A neutral vacancy on the F sublattice in MoKCs₂F₆ [Fm-3m, No. 225] (30-atom cell) was studied in DFT-PBEsol, where its total spin moment per cell equals 10 μ_B and its maximum atom-resolved spin moment equals 2.109 μ_B.

Within HISS, In₃CuAg₁₂ [P4/mmm, No. 123] (remark: doubtful) is found to have a density of states within about 0.4 eV of the Fermi energy of 0.259 states/eV per atom.